Computed values

Task: estimate the r²SCAN result for Zr2CSe [R3m].
Answer: reflectance at a wavelength of 450 nm 33 %, reflectance at a wavelength of 550 nm 40 %, reflectance at a wavelength of 633 nm 42 % and reflectance at a wavelength of 650 nm 43 %

Q: What does r²SCAN give for LaPS [Pnma]?
A: The reflectance at a wavelength of 450 nm is 33 %, the reflectance at a wavelength of 550 nm is 31 %, the reflectance at a wavelength of 633 nm is 31 % and the reflectance at a wavelength of 650 nm is 31 %.

Task: estimate the r²SCAN result for RhSnBi [F-43m].
Answer: reflectance at a wavelength of 450 nm 42 %, reflectance at a wavelength of 550 nm 56 %, reflectance at a wavelength of 633 nm 60 % and reflectance at a wavelength of 650 nm 60 %

Task: estimate the r²SCAN result for Nb2CuZn [P4/mmm].
Answer: reflectance at a wavelength of 450 nm 55 %, reflectance at a wavelength of 550 nm 52 %, reflectance at a wavelength of 633 nm 50 % and reflectance at a wavelength of 650 nm 50 %

Task: estimate the r²SCAN result for CaLa3N4 [Pm-3m].
Answer: reflectance at a wavelength of 450 nm 16 %, reflectance at a wavelength of 550 nm 17 %, reflectance at a wavelength of 633 nm 20 % and reflectance at a wavelength of 650 nm 20 %

Q: What does r²SCAN give for Hf2In [I4/mmm]?
A: The reflectance at a wavelength of 450 nm is 50 %, the reflectance at a wavelength of 550 nm is 55 %, the reflectance at a wavelength of 633 nm is 54 % and the reflectance at a wavelength of 650 nm is 54 %.

Task: estimate the r²SCAN result for Sc4NiZn2Ga [R-3m].
Answer: reflectance at a wavelength of 450 nm 45 %, reflectance at a wavelength of 550 nm 45 %, reflectance at a wavelength of 633 nm 46 % and reflectance at a wavelength of 650 nm 46 %

Task: estimate the r²SCAN result for ordered Sc3AsTe0.5Se1.5 [C2/m].
Answer: reflectance at a wavelength of 450 nm 28 %, reflectance at a wavelength of 550 nm 23 %, reflectance at a wavelength of 633 nm 19 % and reflectance at a wavelength of 650 nm 19 %

Q: What does r²SCAN give for Y3PdGa3 [C2/m]?
A: The reflectance at a wavelength of 450 nm is 37 %, the reflectance at a wavelength of 550 nm is 48 %, the reflectance at a wavelength of 633 nm is 51 % and the reflectance at a wavelength of 650 nm is 53 %.

Q: What does r²SCAN give for HoCo3B2 [P6/mmm]?
A: The reflectance at a wavelength of 450 nm is 48 %, the reflectance at a wavelength of 550 nm is 52 %, the reflectance at a wavelength of 633 nm is 56 % and the reflectance at a wavelength of 650 nm is 56 %.

Task: estimate the r²SCAN result for Ca5Rh3 [P63/mcm].
Answer: reflectance at a wavelength of 450 nm 45 %, reflectance at a wavelength of 550 nm 46 %, reflectance at a wavelength of 633 nm 52 % and reflectance at a wavelength of 650 nm 53 %

Task: estimate the r²SCAN result for BaMg9Ag3 [C2/m].
Answer: reflectance at a wavelength of 450 nm 73 %, reflectance at a wavelength of 550 nm 75 %, reflectance at a wavelength of 633 nm 75 % and reflectance at a wavelength of 650 nm 75 %